compound & space group & system & functional & remark & highest optical phonon frequency at Γ [cm-1] \\
\hline
CdHgSTe & P3m1 & +1.5% biaxial strain in the (11-20) plane, other dimensions held & r²SCAN & without LO-TO splitting & 224 \\
rhombohedral Sc₄PtNi₂Al intermetallic & R-3m & - & PBEsol & without LO-TO splitting & 326 \\
tetragonal potassium calcium chloride K₂CaCl₄ & I4/mmm & - & PBEsol & without LO-TO splitting & 314 \\
SrMoCO2 & P4/mmm & - & PET-OMAD-S (machine-learned potential) & without LO-TO splitting & 615 \\
tetragonal CdNi₂Al intermetallic & P4/mmm & - & SevenNet-l3i5 (machine-learned potential) & without LO-TO splitting & 290 \\
Sn2BiSbTe5 & Cmc21 & - & PET-OMat-S (machine-learned potential) & without LO-TO splitting & 150 \\
tetragonal HfSiC₂ & P-4m2 & - & PET-MAD-S 1.6 (machine-learned potential) & without LO-TO splitting & 746 \\
YIn2Hf3C5N & P1 & - & PET-OMAD-S (machine-learned potential) & without LO-TO splitting & 650 \\
tetragonal La₃ScPt₄ intermetallic & P4/mmm & - & PBEsol & without LO-TO splitting & 232 \\
MnPd2 & C2/m & - & SevenNet-0 (machine-learned potential) & without LO-TO splitting & 184 \\
rhombohedral BeNaKGeF₆ & R3 & - & PET-MAD-S 1.6+D3(BJ) (machine-learned potential) & without LO-TO splitting & 1048 \\
orthorhombic Ta₂Pt₃ intermetallic & Cmcm & - & PET-MAD-S 1.6 (machine-learned potential) & without LO-TO splitting & 175 \\